Computed values

We ran HSE06 on the (011) surface of triclinic ordered AgCd$_{0.5}$Zn$_{1.5}$GaS$_{4}$ in P1 (terminated by Ag over S, from the bulk band edges) and found that its IP is 6.7 eV.
We ran r²SCAN on the (11-20) surface of hexagonal La3ZnAlS7 in P6_3, no. 173 (terminated by La over S) and found that its γ$_{surf}$ is 0.8 J m⁻².